At the r²SCAN level, the Sc-Mn-Pt compound ScMn₂Pt₉ (No. 123) shows a theoretical Eg of 0.0 eV.
According to r²SCAN, LaGaN (R-3m) has an occupation n_4p per Ga atom of 1.8, a barycentre of the filled part of the Ga 4p band referenced to the Fermi energy of -3.36 eV, an occupation n_2p per N atom of 3.9 and a barycentre of the filled part of the N 2p band referenced to the Fermi energy of -3.35 eV.
At the r2SCAN+rVV10 level, BaAg2BiSb (P4/nmm) shows a volume-specific absorption cross-section σ_abs/V of a small sphere in H₂O (400–700 nm) of 13 μm²/μm³ and a volume-specific absorption cross-section σ_abs/V of a small sphere in H₂O (700–1350 nm) of 10 μm²/μm³.
According to r2SCAN shifted to the HSE06 gap, PrSF (No. 129) has a static refractive index n(0) of 2.30, an ε_inf of 5.29, a 589 nm refractive index of 2.41, a long-wavelength refractive-index anisotropy of 0.163, a Δn at 589 nm of 0.216 and an optical absorption edge at 1 μm⁻¹ (direct transitions only) of 2.66 eV. In the lab, PrSF (P4/nmm) shows a refractive index of 2.1 (tetragonal, PbFCl type, least principal value, immersion).
At the r2SCAN+rVV10 level, CH3O3PPb (R-3) shows a stiffness matrix element C11 of 19.6 GPa, a stiffness matrix element C12 of 5.4 GPa, a stiffness matrix element C13 of 5.3 GPa, a stiffness matrix element C33 of 93.9 GPa, a stiffness matrix element C44 of 9.2 GPa and a stiffness matrix element C14 of 0.3 GPa.
At the r²SCAN level, the Li-Ti-Pd-Ga compound LiTiPdGa (No. 216) shows an E_form of -0.6 eV per atom.
At the r2SCAN+rVV10 level, CsPdPS4 (I4/mcm) shows a distance between the nearest phosphorus and sulfur atoms of 2.05 Å, a distance between the nearest palladium and sulfur atoms of 2.33 Å and a distance between the nearest cesium and sulfur atoms of 3.59 Å.
At the r²SCAN level, IrPd2Bi4 (C2/m) shows a volume-specific absorption cross-section σ_abs/V of a small sphere in H₂O (400–700 nm) of 15 μm²/μm³ and a volume-specific absorption cross-section σ_abs/V of a small sphere in H₂O (700–1350 nm) of 3.9 μm²/μm³.
At the r²SCAN level, the Sr-Mg-In-Ga compound Sr₂MgIn₃Ga₄ (No. 115) shows a cell volume per atom of 25 Å^3/atom.
At the r2SCAN+U+rVV10 level, potassium lithium manganese bromide (KLiMnBr₆) (No. 149) shows an occupation n_3p per K atom of 6.0, a normalized first moment of the occupied K 3p projected density of states about the VBM of -12.06 eV, an occupation n_3d per Mn atom of 5.1, a normalized first moment of the occupied Mn 3d projected density of states about the VBM of -3.96 eV, an occupation n_4p per Br atom of 5.5 and a normalized first moment of the occupied Br 4p projected density of states about the VBM of -1.44 eV.
According to r2SCAN shifted to the HSE06 gap, BaNb₁₀SiO₁₉ (No. 173) has a static refractive index n(0) of 3.10, an ε_inf of 9.63, a 589 nm refractive index of 3.31, a long-wavelength refractive-index anisotropy of 0.323, a Δn at 589 nm of 0.475 and an optical absorption edge at 1 μm⁻¹ (direct transitions only) of 1.21 eV.
At the r2SCAN+rVV10 level, CuSe₃I (No. 166) shows an I NQCC (absolute value) of 249 MHz and a highest I NQR frequency of 69.6 MHz.
According to r2SCAN+rVV10, cesium cerium plutonium sulfide (Cs₂Ce₂PuS₆) (No. 12) has a spontaneous magnetization of 0.19 T and a spin polarization at EF of 100 %.
According to r²SCAN, the Ca-Nb-Al compound CaNbAl₁₁ (No. 12) has a stiffness matrix element C46 of 4.2 GPa.
According to r2SCAN+U+rVV10, potassium thallium chromium iodide (K₂TlCrI₆) (No. 148) has an in-plane electron effective mass m*ab of 2.4 mₑ and an electron mass parallel to the c-axis of 27 mₑ.
According to r²SCAN, the Ba-Sr-Pd compound BaSr₂Pd₂ (No. 127) has a stiffness matrix element C11 of 50.4 GPa, a stiffness matrix element C12 of 24.7 GPa, a stiffness matrix element C13 of 21.1 GPa, a stiffness matrix element C33 of 49.2 GPa, a stiffness matrix element C44 of 19.1 GPa and a stiffness matrix element C66 of 20.1 GPa.